First-principles data

Task: estimate the HSE result for the F-Mg pair (F_{O}–Mg_{Hf}) in o-hafnium(IV) oxide (space group Pca2_1, #29) (charge 0, spin 1/2, on the O site with 3 Hf at a mean 2.10 Å, about C1 symmetry, nucleus: Hf with 7 O at 2.02 to 2.27 Å, 2.27 Å from the atom with the most spin) (remark: this charge is never the stable one; the electron may be partly the host's own; the isotropic part lacks core polarization).
Answer: isotropic hyperfine coupling constant of ¹⁷⁷Hf -14.6 MHz and ¹⁷⁷Hf anisotropic hyperfine parameter b (A∥ = a + 2b) -0.56 MHz